We ran transition-state theory on rev-vdW-DF2//r2SCAN+rVV10 (no better than guessing on published processes) on the initial uptake of Hf(NO3)4 after the inhibitor acetic acid (100 Pa; a full layer wherever it stays) on bare Cu(111) versus amorphous SiO2 with 4.1 OH per nm² (precursor at 10 Pa) (remark: this method missed its lab check on sticking probabilities; first steps on ideal surfaces, not a film's selectivity; one patch of a glass that a learned potential made; the slab has a lower form; this approach missed its lab check on selectivity; uptake on Cu(111) is rough) and found that its decadic logarithm of the uptake rate ratio r(Cu(111))/r(SiO2) at 150 °C is -0.5.